With r²SCAN, we obtain for Ti3C (P-3m1) a total magnetic moment per atom of 0.00 μB/atom.
With r²SCAN, we obtain for BaGeSb2 (I-42d) a formation enthalpy of -0.53 eV/atom.